DFT results

Within r2SCAN, a neutral Mn vacancy in Mn2Al5 [P63/mmc] (Mn-rich) is found to have a formation energy of 0.31 eV.
Within r2SCAN+rVV10, a neutral missing S atom in In3SbS6 [No. 11] (μ_S at the S-rich limit) is found to have a formation energy of 1.67 eV.
Within r2SCAN+rVV10, a neutral missing Te atom in Pb5Bi2Te8 [No. 164] (μ_Te at the Te-rich limit) is found to have a formation energy of 1.95 eV.
Within r2SCAN, a neutral Tb vacancy in Tb2Ir2Pb [C2/c] (Tb-rich) is found to have a formation energy of 3.33 eV.
Within r2SCAN, a neutral missing O atom in lead zinc niobate [No. 8] (μ_O at the O-rich limit) is found to have a formation energy of 4.06 eV.
A neutral missing U atom in UPt2Ga [No. 194] (μ_U at the U-rich limit) was studied in r2SCAN, where its formation energy equals 3.78 eV.
Within r2SCAN+rVV10, a neutral missing Si atom in LaSiTe3 [No. 14] (μ_Si at the Si-rich limit) is found to have a formation energy of 1.93 eV.
A neutral missing O atom in BaAuO2 [No. 12] (μ_O at the O-rich limit) was studied in r2SCAN, where its formation energy equals 2.11 eV.
Within r2SCAN+rVV10, a neutral missing Te atom in BaWTeO5F2 [No. 14] (μ_Te at the Te-rich limit) is found to have a formation energy of 5.90 eV.
Within HSE06, a neutral missing O atom in mercury(II) molybdate [No. 15] (μ_O at the O-rich limit) is found to have a formation energy of 2.72 eV.
A neutral missing Te atom in CdAlSbTe [No. 31] (μ_Te at the Te-rich limit) was studied in r2SCAN+rVV10, where its formation energy equals 2.87 eV.
A neutral missing N atom in Y3ZrN4 [No. 65] (μ_N at the N-rich limit) was studied in r2SCAN, where its formation energy equals 4.25 eV.
Within r2SCAN+rVV10, a neutral missing Zn atom in Ag2CdZn [No. 123] (μ_Zn at the Zn-rich limit) is found to have a formation energy of 0.61 eV.
A neutral O vacancy in AgC2S2O6F6 [P-1] (O-rich) was studied in r2SCAN+rVV10, where its formation energy equals 2.19 eV.
A neutral missing Sc atom in Sc2Mg2Ag [No. 139] (μ_Sc at the Sc-rich limit) was studied in r2SCAN, where its formation energy equals 1.45 eV.
A neutral missing Cu atom in Y7Cu2Te2 [No. 44] (μ_Cu at the Cu-rich limit) was studied in r2SCAN+rVV10, where its formation energy equals 1.22 eV.